When a neutral Al-on-Ni antisite (next to 8 Al, 5 Ni and 1 Ru) in Ru2CoNi3Al6 (P4mm) (48-atom cell) is calculated with r2SCAN, the N(E) within ~0.4 eV of EF is 0.405 states/eV per atom.

We ran PBEsol on Sn5Ge6C (Cm) and found that its N(E) within ~0.4 eV of EF is 0.159 states/eV per atom.

When Ni4Hf3Ge2Si2 (Immm) is calculated with r2SCAN, the K0 is 180 GPa.

We ran LDA on a (001) slab of AlInSe2 (C2/c) (12.3 Å film) (remark: doubtful: it includes the strain energy of another functional's geometry) and found that its specific surface energy is 0.54 J m⁻².

We ran r2SCAN on a slab model of the (100) surface of InCuAu3 (about 8 Å thick (on the ordered crystal's own axes), with Sn for the outermost In) and found that its N(E) within ~0.2 eV of EF is 0.397 states/eV per atom.

We ran PBEsol on the Sc_In^{0} defect in Al2InSc3N6 (Pmmm) (48-atom cell, from the pure elements) and found that its defect formation energy is -4.79 eV.

When a (100) slab of TlLi2AsS4 (I-42m) (6.6 Å film) is calculated with r2SCAN+SOC (remark: doubtful: it includes the strain energy of another functional's geometry), the specific surface energy is 0.29 J m⁻².

We ran r2SCAN+rVV10 on the Ba_i^{0} defect in V2ScBaO8 (P-3m1) (36-atom cell) and found that its N(E) within ~0.4 eV of EF is 0.469 states/eV per atom, its near-EF spin polarization is -18.17 %, its net spin magnetic moment per cell is 0.954 μB and its maximum spin magnetic moment on a single atom is 0.107 μB.

We ran SevenNet-l3i5 (machine-learned potential) on Zn2AgY3Mg3 (P-62m) (remark: doubtful: it relaxed to a cell whose proportions differ from the given one's by over 8%) and found that its wavenumber of the lowest-lying optical phonon at the Brillouin zone centre (negative if imaginary) is 65.85 cm^-1.

When the Ga_Al defect (site 1 of 3) in Al4Pt3IrY2 (P-4m2) (1 in 16) is calculated with r2SCAN, the lattice parameter a is 4.184 angstrom, the c is 10.34 angstrom, the average distance from the impurity site to the 4 nearest atoms is 2.535 angstrom and the per-atom volume change ΔV/V0 is -0.002 %.

When the S_P defect in Ti4P3 (I-43d) (1 in 12) is calculated with HSE06, the ΔE_sub is 0.18 eV.

When NiI3 (R-3) is calculated with r2SCAN+rVV10, the atomic volume is 31.6 A^3/atom.